{"compound": "surface reaction between MoF6* and AlH2* giving MoF5* and AlH2F* on molybdenum (110)", "method": "harmonic transition-state theory on optB88-vdW//rev-vdW-DF2", "remark": "the same calculation in rev-vdW-DF2 missed its lab check on barriers; an adsorbed state has a lower form, perhaps behind a barrier; a lower path, on which other bonds change too, may exist; only an estimate, as no saddle converged", "log10 of the site-normalized forward rate constant in s⁻¹ at unit coverages, 200 °C": 10.0, "log10 of the site-normalized forward rate constant in s⁻¹ at unit coverages, 300 °C": 10.4, "log10 of the site-normalized forward rate constant in s⁻¹ at unit coverages, 400 °C": 10.6}
{"compound": "the reaction cyclo[CH2CH2CH2CH2CH2]* → cyclo[CH2CH2CH2CH2CH]* + H* on Ru(10-11)", "method": "harmonic transition-state theory on optB88-vdW//rev-vdW-DF2", "remark": "the same calculation in rev-vdW-DF2 missed its lab check on barriers", "log10 of the forward rate coefficient in s⁻¹ at 200 °C": 6.8, "log10 of the forward rate coefficient in s⁻¹ at 300 °C": 7.7, "log10 of the forward rate coefficient in s⁻¹ at 400 °C": 8.4, "common logarithm of the rate constant of the back reaction in s⁻¹ per site, at 300 °C and unit coverages": 5.6, "reactive sticking coefficient at 300 °C (log10)": -1.6}
{"compound": "elementary step SiH2F2* → SiH2F* + F* on the Ni-terminated (100) surface of δ-Ni2Si (axes b < a < c)", "method": "harmonic transition-state theory on r²SCAN+rVV10//rev-vdW-DF2", "remark": "the same calculation in rev-vdW-DF2 missed its lab check on barriers; it probably has a faster way to split", "log10 of the forward rate coefficient in s⁻¹ at 200 °C": 1.8, "log10 of the forward rate coefficient in s⁻¹ at 300 °C": 3.7, "log10 of the forward rate coefficient in s⁻¹ at 400 °C": 5.0, "common logarithm of the rate constant of the back reaction in s⁻¹ per site, at 300 °C and unit coverages": 7.2, "reactive sticking coefficient at 300 °C (log10)": 0.0}
{"compound": "reaction Ir(EtCp)(chd)* + O* → Ir(cyclo[C(CHCH3)CHCHCHCH])(chd)* + OH* on Ir(211)", "system": "chd: 1,3-cyclohexadiene", "method": "harmonic transition-state theory on optB88-vdW//rev-vdW-DF2", "remark": "the same calculation in rev-vdW-DF2 missed its lab check on barriers", "log10 of the site-normalized forward rate constant in s⁻¹ at unit coverages, 200 °C": -7.1, "log10 of the site-normalized forward rate constant in s⁻¹ at unit coverages, 300 °C": -3.6, "log10 of the site-normalized forward rate constant in s⁻¹ at unit coverages, 400 °C": -1.2, "common logarithm of the rate constant of the back reaction in s⁻¹ per site, at 300 °C and unit coverages": -12.3}